DFT results

La2Ni3 on diamond(001) by r²SCAN with HSE06 band edges (remark: this method failed its lab check) => Schottky barrier to the conduction band 4.11 eV, Schottky barrier to the valence band 1.18 eV
LaMg3(111) (Fm-3m) on MoSe2(0001) (P63/mmc) by r²SCAN+rVV10 with HSE06 band edges (remark: this method failed a lab check: a barrier's change between two metals on one substrate) => Schottky barrier to the conduction band 0.40 eV, Schottky barrier to the valence band 1.00 eV
Pnma TiSi(001) on Pnnm RuAs2(001) by r²SCAN+rVV10 with HSE06 band edges (remark: this method failed a lab check: a barrier's change between two metals on one substrate) => Schottky barrier to the conduction band 0.43 eV, Schottky barrier to the valence band 0.57 eV
Fm-3m Fe3Si(110) on Fd-3m Co3O4(110) by r²SCAN+rVV10 with HSE06 band edges (remark: this method failed a lab check: a barrier's change between two metals on one substrate) => Schottky barrier to the conduction band 1.36 eV, Schottky barrier to the valence band 1.84 eV
Pt3Sn(111)–WO3(010) (monoclinic tungsten trioxide structure) interface by r²SCAN+rVV10 with HSE06 band edges => Schottky barrier to the conduction band 0.18 eV
a-LaO1.09N0.27 on a Si substrate by r²SCAN with hybrid band edges (remark: a learned potential made the glass; this method failed its lab check) => electron tunneling barrier 1.034 eV, hole tunneling barrier 1.057 eV
Zr5Ge3(10-10) (P63/mcm) on InGaSb2(100) (P-4m2) [zincblende (110)] by r²SCAN+rVV10 with HSE06 band edges (remark: this method failed a lab check: a barrier's change between two metals on one substrate) => Schottky barrier to the conduction band 0.02 eV, Schottky barrier to the valence band 0.09 eV
ScCu2Ga on an AlN(000-1) substrate by r²SCAN with HSE06 band edges (remark: this method failed its lab check) => Schottky barrier to the conduction band 1.47 eV, Schottky barrier to the valence band 4.13 eV
TaNi3(001) (Pmmn) on GeTe(111) (Fm-3m) by r²SCAN+rVV10 with HSE06 band edges (remark: this method failed a lab check: a barrier's change between two metals on one substrate) => Schottky barrier to the conduction band 0.15 eV, Schottky barrier to the valence band 0.13 eV
YSb on a Si(001) substrate by r²SCAN with HSE06 band edges (remark: this method failed its lab check) => Schottky barrier to the conduction band 0.66 eV, Schottky barrier to the valence band 0.46 eV
TiNi on a Si(001) substrate by r²SCAN with HSE06 band edges (remark: this method failed its lab check) => Schottky barrier to the conduction band 0.31 eV, Schottky barrier to the valence band 0.81 eV
TaV2 on a 4H-SiC(000-1) substrate by r²SCAN with HSE06 band edges (remark: this method failed its lab check) => Schottky barrier to the conduction band 0.76 eV, Schottky barrier to the valence band 2.37 eV
a-Ga0.8Hf0.2O1.6 on a 1L WSe2 substrate by r²SCAN with hybrid band edges (remark: a learned potential made the glass; this method failed its lab check) => electron tunneling barrier -0.047 eV, hole tunneling barrier 3.36 eV
Pb(111)–SiO2(0001) (quartz structure) interface by r²SCAN+rVV10 with HSE06 band edges => Schottky barrier to the conduction band 1.98 eV
BePd on a Si(111) substrate by r²SCAN with HSE06 band edges (remark: this method failed its lab check) => Schottky barrier to the conduction band 0.52 eV, Schottky barrier to the valence band 0.60 eV
a-Zr0.6Mg0.4O1.6 on a GaN substrate by r²SCAN with hybrid band edges (remark: a learned potential made the glass; this method failed a lab check: barrier for electrons) => electron tunneling barrier 1.603 eV
TiP on an AlGaN2(000-1) substrate by r²SCAN with HSE06 band edges (remark: this method failed its lab check) => Schottky barrier to the conduction band 1.36 eV, Schottky barrier to the valence band 2.82 eV
VN on a 3C-SiC(110) substrate by r²SCAN with HSE06 band edges (remark: this method failed its lab check) => Schottky barrier to the conduction band 0.74 eV, Schottky barrier to the valence band 1.48 eV
InTe(111) (Fm-3m) on FeP2(001) (Pnnm) by r²SCAN+rVV10 with HSE06 band edges (remark: this method failed a lab check: a barrier's change between two metals on one substrate) => Schottky barrier to the conduction band 0.79 eV, Schottky barrier to the valence band 0.83 eV
YCu5 on a GaN(000-1) substrate by r²SCAN with HSE06 band edges (remark: this method failed its lab check) => Schottky barrier to the conduction band 0.30 eV, Schottky barrier to the valence band 2.85 eV
TiNi2Ga on a 6H-SiC(0001) substrate by r²SCAN with HSE06 band edges (remark: this method failed its lab check) => Schottky barrier to the conduction band 0.68 eV, Schottky barrier to the valence band 2.23 eV
Ni2Ge on an In2AsP(001) substrate by r²SCAN with HSE06 band edges (remark: this method failed a lab check: a barrier's change between two contacts on one III–V crystal; this method failed a lab check: a barrier's change between two nitrides or other such compounds on Si or Ge) => Schottky barrier to the conduction band 0.04 eV, Schottky barrier to the valence band 0.71 eV
Al(111)–Ta3N5(110) (pseudobrookite structure) interface by r²SCAN+rVV10 with HSE06 band edges => Schottky barrier to the conduction band 0.23 eV
HfRu on GaAs(001) by r²SCAN with HSE06 band edges (remark: this method failed its lab check) => Schottky barrier to the conduction band 0.58 eV, Schottky barrier to the valence band 0.65 eV
YPt2 on c-BN(110) by r²SCAN with HSE06 band edges (remark: this method failed its lab check) => Schottky barrier to the conduction band 2.90 eV, Schottky barrier to the valence band 2.89 eV
FeNi3(111) (Pm-3m) on RuGa2(010) (Fddd) by r²SCAN+rVV10 with HSE06 band edges (remark: this method failed a lab check: a barrier's change between two metals on one substrate) => Schottky barrier to the conduction band 0.82 eV, Schottky barrier to the valence band -0.23 eV
amorphous Al0.8Zr0.2O1.6 on 3C-SiC by r²SCAN with hybrid band edges (remark: a learned potential made the glass; this method failed its lab check) => electron tunneling barrier 2.223 eV, hole tunneling barrier 2.474 eV
NbAs2(001) (C2/m) on AlTaO4(010) (Pbcn) by r²SCAN+rVV10 with HSE06 band edges (remark: this method failed a lab check: a barrier's change between two metals on one substrate) => Schottky barrier to the conduction band 0.68 eV, Schottky barrier to the valence band 4.30 eV
CrB4(001) (Pnnm) on CdSe(110) (F-43m) by r²SCAN+rVV10 with HSE06 band edges (remark: this method failed a lab check: a barrier's change between two metals on one substrate) => Schottky barrier to the conduction band -0.18 eV, Schottky barrier to the valence band 1.57 eV
TaPd3 on 4H-SiC(0001) by r²SCAN with HSE06 band edges (remark: this method failed its lab check) => Schottky barrier to the conduction band 1.67 eV, Schottky barrier to the valence band 1.47 eV
TaCr2 on a ZnO(0001) substrate by r²SCAN with HSE06 band edges (remark: this method failed its lab check) => Schottky barrier to the conduction band -0.06 eV, Schottky barrier to the valence band 2.56 eV
Pt substituting for Ti at the TiC(111)/4H-SiC(0001) interface, 3.05×10¹⁴ per cm² by DFT-HSE06 (remark: the cell has a built-in field; a lone dopant may differ; an idealized interface; the same calculation in r2SCAN failed its lab check on Si and Ge) => barrier height for electrons (Φ_B,n) 0.80 eV, SBH for holes 2.34 eV